{"compound": "Sr2AgSb2", "space_group": "C2/m", "method": "r2SCAN+rVV10", "volume-normalized absorption cross section of a small nanosphere in water (400–700 nm) [μm²/μm³]": 12, "volume-normalized absorption cross section of a small nanosphere in water (700–1350 nm) [μm²/μm³]": 2.0}
{"compound": "C16H20AuN4NaO4S6", "space_group": "P-1", "method": "r2SCAN+rVV10", "electron effective mass at 16° from the normal to the ac plane [m_e]": 0.72, "effective electron mass at 3° to the [10−1] direction [m_e]": 5.7}
{"compound": "GdHfN2", "space_group": "R-3m", "system": "Mössbauer signal from 155Gd nuclei", "method": "r2SCAN meta-GGA", "isomer shift δ at the Gd site referred to a source embedded in SmPd3 [mm/s]": 0.50, "e²qQ for Gd [mm/s]": -4.46, "electric field gradient V_zz at Gd [×10²¹ V/m²]": -10.1, "EFG asymmetry parameter η at the Gd site": 0.03}
{"compound": "KNdPdO3", "space_group": "C2/m", "method": "r2SCAN meta-GGA", "shear modulus of elasticity [GPa]": 46.4, "Young's modulus (Y) [GPa]": 117, "Poisson's coefficient ν": 0.26, "mass per unit volume [g cm⁻³]": 5.99, "incompressibility K [GPa]": 70.6, "universal anisotropy index A^U": 1.9}
{"compound": "Sr2Fe2(PO4)3F2", "space_group": "P-1", "method": "r2SCAN+U", "elastic constant C11 [GPa]": 89.7, "elastic constant C12 [GPa]": 38.0, "elastic constant C13 [GPa]": 46.1, "elastic constant C22 [GPa]": 136, "elastic constant C23 [GPa]": 54.4, "elastic constant C33 [GPa]": 153}
{"compound": "Hf3Ni4Sb4", "space_group": "I-42m", "method": "r2SCAN meta-GGA", "Pugh's ductility index (B/G)": 1.70, "longitudinal sound velocity v_L [km/s]": 4.76, "speed of sound (transverse waves) [km/s]": 2.73, "average acoustic velocity [km/s]": 3.04, "Debye characteristic temperature [K]": 334, "κ_ph,min [W/(m K)]": 0.78}
{"compound": "SrCa2Ag9", "space_group": "R-3m", "method": "r2SCAN meta-GGA", "Sr-4d N(E_F) per eV per Sr atom": 0.44, "Ca-3d N(E_F) per eV per Ca atom": 0.43, "Ag-4d N(E_F) per eV per Ag atom": 0.038}
{"compound": "Na8HfP4", "space_group": "Fd-3m", "method": "r2SCAN meta-GGA", "linear pressure coefficient of E_g [meV/GPa]": 126, "calculated dE_g/d ln V [eV]": -3.71, "calculated hydrostatic deformation potential of the lowest direct gap (dE/d ln V) [eV]": -3.71, "incompressibility K [GPa]": 29.4}
{"compound": "C10H18I2O4Sn", "space_group": "C2/c", "system": "Mössbauer signal from 119Sn nuclei", "method": "r2SCAN+rVV10", "isomer shift (IS) at the Sn site relative to CaSnO3 or SnO2 [mm/s]": 1.71, "ΔE_Q(Sn) [mm/s]": 4.01, "electric field gradient V_zz at Sn [×10²¹ V/m²]": -48.4, "EFG asymmetry parameter η at the Sn site": 0.03}
{"compound": "HfTi2Pd4Sb4", "space_group": "I-42m", "method": "r2SCAN with spin–orbit coupling", "spin-orbit split-off energy [eV]": 0.11, "spin splitting ΔE_VB [meV]": 0.00, "coefficient α of the SOC-induced valence-band spin splitting [eV Å]": 0.08, "spin splitting Δ_CB [meV]": 4, "spin-splitting coefficient α for conduction electrons [eV Å]": 0.07}
{"compound": "Np2H2BrCl3", "space_group": "Pm", "method": "r2SCAN+rVV10", "atomic volume [Å3/atom]": 22}
{"compound": "BiIrCl6", "space_group": "C2", "method": "r2SCAN+rVV10", "average Bader volume of Bi [Å³]": 20.6, "average Bader volume of Ir [Å³]": 14.9, "average Bader volume of Cl [Å³]": 29.3}